r2SCAN+rVV10 with HSE06 band edges gives rhombohedral RhF3(0001)/tetragonal Ca3BN3(110) a valence band discontinuity ΔEv (positive if higher in RhF3) of -2.05 eV and a conduction band discontinuity ΔEc (positive if higher in RhF3) of -0.142 eV.

r2SCAN+rVV10 with HSE06 band edges predicts that P63/mmc MgMoN2(0001) on I-42d CuInSe2(103), fit 2 has a valence band discontinuity ΔEv (positive if higher in MgMoN2) of 0.460 eV and a conduction band discontinuity ΔEc (positive if higher in MgMoN2) of 0.997 eV.

r2SCAN+rVV10 with HSE06 band edges predicts that orthorhombic MoO3(100)/cubic Rb2S(110) has a valence band discontinuity ΔEv (positive if higher in MoO3) of -2.47 eV and a conduction band discontinuity ΔEc (positive if higher in MoO3) of -2.23 eV.

r2SCAN+rVV10 with HSE06 band edges predicts that cubic RuSi(110)/tetragonal SnO2(110), lattice match 4 has a valence band discontinuity ΔEv (positive if higher in RuSi) of 2.87 eV and a conduction band discontinuity ΔEc (positive if higher in RuSi) of 0.717 eV.

r2SCAN+rVV10 with HSE06 band edges predicts that SiC(110) [F-43m]/orthorhombic AlTaO4(010) has a valence band discontinuity ΔEv (positive if higher in SiC) of 2.92 eV and a conduction band discontinuity ΔEc (positive if higher in SiC) of 0.157 eV.

r2SCAN+rVV10 with HSE06 band edges predicts that SiC(110) [F-43m]/rhombohedral RbLaO2(10-14) has a valence band discontinuity ΔEv (positive if higher in SiC) of -0.230 eV and a conduction band discontinuity ΔEc (positive if higher in SiC) of -2.75 eV.

r2SCAN+rVV10 with HSE06 band edges gives monoclinic AlNbO4(110)/orthorhombic RuSb2(010) a valence band discontinuity ΔEv (positive if higher in AlNbO4) of -2.66 eV and a conduction band discontinuity ΔEc (positive if higher in AlNbO4) of 1.94 eV.

r2SCAN+rVV10 with HSE06 band edges gives Fd-3m Si(111) on Cmcm InBr(010) a valence band discontinuity ΔEv (positive if higher in Si) of -0.165 eV and a conduction band discontinuity ΔEc (positive if higher in Si) of -0.355 eV.

r2SCAN+rVV10 with HSE06 band edges predicts that cubic AlSb(110)/spinel MgSc2S4(110) has a valence band discontinuity ΔEv (positive if higher in AlSb) of 2.20 eV and a conduction band discontinuity ΔEc (positive if higher in AlSb) of 1.14 eV.

r2SCAN+rVV10 with HSE06 band edges gives cubic Ge(100)/cubic YN(100) a valence band discontinuity ΔEv (positive if higher in Ge) of 1.42 eV and a conduction band discontinuity ΔEc (positive if higher in Ge) of 1.02 eV.

r2SCAN+rVV10 with HSE06 band edges predicts that B1 KI(100)/monoclinic InNbO4(010) has a valence band discontinuity ΔEv (positive if higher in KI) of 0.788 eV and a conduction band discontinuity ΔEc (positive if higher in KI) of 0.630 eV.

r2SCAN+rVV10 with HSE06 band edges gives tetragonal GeO2(100)/cubic TiPtGe(110) a valence band discontinuity ΔEv (positive if higher in GeO2) of -2.91 eV and a conduction band discontinuity ΔEc (positive if higher in GeO2) of -0.660 eV.

r2SCAN+rVV10 with HSE06 band edges predicts that Fm-3m Li2O(111) on Pm-3m SrMnO3(111) has a valence band discontinuity ΔEv (positive if higher in Li2O) of 0.809 eV and a conduction band discontinuity ΔEc (positive if higher in Li2O) of 5.53 eV.

r2SCAN+rVV10 with HSE06 band edges predicts that tetragonal HfO2(001)/tetragonal NiSi3P4(102), lattice match 2 has a valence band discontinuity ΔEv (positive if higher in HfO2) of -3.96 eV and a conduction band discontinuity ΔEc (positive if higher in HfO2) of 1.43 eV.

r2SCAN+rVV10 with HSE06 band edges gives tetragonal BaMoO4(101)/TiO2(101) [P42/mnm] a valence band discontinuity ΔEv (positive if higher in BaMoO4) of -1.32 eV and a conduction band discontinuity ΔEc (positive if higher in BaMoO4) of 0.831 eV.

r2SCAN+rVV10 with HSE06 band edges gives trigonal CaMg2Sb2(10-11)/rock-salt MgO(100) a valence band discontinuity ΔEv (positive if higher in CaMg2Sb2) of 2.92 eV and a conduction band discontinuity ΔEc (positive if higher in CaMg2Sb2) of -2.60 eV.

r2SCAN+rVV10 with HSE06 band edges predicts that tetragonal GeO2(101)/monoclinic LaNbO4(110) has a valence band discontinuity ΔEv (positive if higher in GeO2) of -0.410 eV and a conduction band discontinuity ΔEc (positive if higher in GeO2) of -1.92 eV.

r2SCAN+rVV10 with HSE06 band edges gives cubic ZnSe(111)A/SnSe(100) [Pnma] a valence band discontinuity ΔEv (positive if higher in ZnSe) of -0.522 eV and a conduction band discontinuity ΔEc (positive if higher in ZnSe) of 0.837 eV.

r2SCAN+rVV10 with HSE06 band edges gives P-3m1 CaZn2As2(0001) on P-3m1 ZrSe2(0001) a valence band discontinuity ΔEv (positive if higher in CaZn2As2) of 0.742 eV and a conduction band discontinuity ΔEc (positive if higher in CaZn2As2) of 1.11 eV.

r2SCAN+rVV10 with HSE06 band edges gives tetragonal Sr4As2O(101)/chalcopyrite AgAlTe2(110) a valence band discontinuity ΔEv (positive if higher in Sr4As2O) of 0.722 eV and a conduction band discontinuity ΔEc (positive if higher in Sr4As2O) of 0.508 eV.

r2SCAN+rVV10 with HSE06 band edges gives hexagonal MoS2(0001)/hexagonal InGaO3(0001) a valence band discontinuity ΔEv (positive if higher in MoS2) of 1.81 eV and a conduction band discontinuity ΔEc (positive if higher in MoS2) of -0.0408 eV.

r2SCAN+rVV10 with HSE06 band edges gives monoclinic LaTaO4(001)/orthorhombic SiS2(010) a valence band discontinuity ΔEv (positive if higher in LaTaO4) of 0.0196 eV and a conduction band discontinuity ΔEc (positive if higher in LaTaO4) of 1.14 eV.

r2SCAN+rVV10 with HSE06 band edges gives monoclinic BaTi2O5(10-1)/cubic GaAs(110) a valence band discontinuity ΔEv (positive if higher in BaTi2O5) of -2.86 eV and a conduction band discontinuity ΔEc (positive if higher in BaTi2O5) of -0.598 eV.

r2SCAN+rVV10 with HSE06 band edges predicts that cubic BaF2(111)/tetragonal BiOF(001) has a valence band discontinuity ΔEv (positive if higher in BaF2) of -1.71 eV and a conduction band discontinuity ΔEc (positive if higher in BaF2) of 2.92 eV.

r2SCAN+rVV10 with HSE06 band edges predicts that cubic Bi4Si3O12(110)/orthorhombic LaYO3(100) has a valence band discontinuity ΔEv (positive if higher in Bi4Si3O12) of 0.0882 eV and a conduction band discontinuity ΔEc (positive if higher in Bi4Si3O12) of -1.43 eV.

r2SCAN+rVV10 with HSE06 band edges predicts that Pmc21 AlInN2(010) [wurtzite (10-10)] on R-3m AgInO2(11-20) has a valence band discontinuity ΔEv (positive if higher in AlInN2) of 0.482 eV and a conduction band discontinuity ΔEc (positive if higher in AlInN2) of 1.38 eV.

r2SCAN+rVV10 with HSE06 band edges predicts that Fdd2 Sr3P4(010) on F-43m AlP(110) has a valence band discontinuity ΔEv (positive if higher in Sr3P4) of 1.04 eV and a conduction band discontinuity ΔEc (positive if higher in Sr3P4) of 0.276 eV.

r2SCAN+rVV10 with HSE06 band edges gives trigonal Ge2Sb2Te5(0001)/enargite Cu3AsS4(010) a valence band discontinuity ΔEv (positive if higher in Ge2Sb2Te5) of 0.783 eV and a conduction band discontinuity ΔEc (positive if higher in Ge2Sb2Te5) of 0.146 eV.

r2SCAN+rVV10 with HSE06 band edges gives monoclinic HfSe3(10-1)/cubic CdS(110) a valence band discontinuity ΔEv (positive if higher in HfSe3) of 1.36 eV and a conduction band discontinuity ΔEc (positive if higher in HfSe3) of 0.0765 eV.

r2SCAN+rVV10 with HSE06 band edges gives cubic ZnAl2O4(100)/cubic SrO(100) a valence band discontinuity ΔEv (positive if higher in ZnAl2O4) of -1.65 eV and a conduction band discontinuity ΔEc (positive if higher in ZnAl2O4) of -0.386 eV.

r2SCAN+rVV10 with HSE06 band edges gives SnSe(100) [Pnma]/cubic Na2Se(111) a valence band discontinuity ΔEv (positive if higher in SnSe) of 0.653 eV and a conduction band discontinuity ΔEc (positive if higher in SnSe) of -1.31 eV.

r2SCAN+rVV10 with HSE06 band edges gives tetragonal AlInP2(100) [zincblende (110)]/hexagonal WSe2(0001), lattice match 2 a valence band discontinuity ΔEv (positive if higher in AlInP2) of -0.580 eV and a conduction band discontinuity ΔEc (positive if higher in AlInP2) of 0.191 eV.